We ran r²SCAN on cubic La₃Au₃Bi₄(211) (space group I4̄3d, no. 220) and found that its surface energy σ is 0.83 J/m². We ran r²SCAN on the (331) surface of cubic K2SiH6 (space group Fm-3m) and found that its surface energy σ is 0.23 J/m². When rhombohedral Th₃AsN₃(011̄5) (space group R3m, no. 160) is calculated with r²SCAN, the surface energy σ is 0.95 J/m². When the (001) face of triclinic KZn₂(HPO₄)(PO₄) (space group P1̄, no. 2) is calculated with r²SCAN, the surface energy σ is 0.34 J/m².